Calculated properties

With ωB97M-V/SMD//B3LYP-D4, we obtain for the aqueous cleavage of the Ge-Ge bond of Ge(OH)3-GeH3 (a cluster model of germanium) by NH2O⁻ (3 further explicit waters, etchant at 1 mol/L, associative path) (remark: this method missed its lab check) an electronic complexation energy (reactant complex minus separated reactants) of -71.5 kJ mol⁻¹, an electronic energy ΔE of the first TS (formation of the germanium-oxygen bond) with the isolated reactants as zero of -55.2 kJ mol⁻¹, an electronic energy of intermediate 1 (adduct) referenced to the infinitely separated reactants of -73.8 kJ mol⁻¹, an E$_{el}$(TS2, Ge–Ge breaking) − E$_{el}$(separated reactants) of 0.8 kJ mol⁻¹, an electronic energy of the second intermediate (bond cleaved, new group on the central atom) relative to the separated reactants of -8.8 kJ mol⁻¹ and a ΔE(TS3, H transfer) relative to isolated reactants of 26.0 kJ mol⁻¹.
Calculations on the gas-phase reaction RuCl3 + H2 → RuHCl2 + HCl with transition-state theory on CCSD(T)//PBE0-D3(BJ) (remark: not checked against measurements; the program warned about an electronic state; oxidative addition wasn't searched) yield a base-10 logarithm of the per-molecule reaction rate in s⁻¹ at 200 °C and p(co-reactant) = 100 Pa of -1.3, a base-10 logarithm of the per-molecule reaction rate in s⁻¹ at 300 °C and p(co-reactant) = 100 Pa of -0.3 and a base-10 logarithm of the per-molecule reaction rate in s⁻¹ at 400 °C and p(co-reactant) = 100 Pa of 0.4.
Calculations on a Ge dangling bond (backed by two Si and one Ge) near the interface of SiO2 on relaxed Si0.75Ge0.25(001) (0.9 Å into the Si0.75Ge0.25 from interface 1, total charge 0, reaction: Ge• + HCl → Ge-Cl + H) with HSE06 (remark: one path at one site in one model; the released atom ends up bonded, not free; an end point may not be fully relaxed; the path dips below its start; the path dips below its end; the products have a lower arrangement; not checked against measurements) yield a reaction energy (negative = exothermic) of -0.20 eV.
With ωB97X-D3(BJ), we obtain for the transition state of the gas-phase ligand exchange In(CH3)3 + BBr3 → In(CH3)2Br + BBr2CH3 (singlet path) a distance between the B and C atoms of the bond being made of 2.51 Å and a Mayer bond order of the forming B-C bond of 0.27.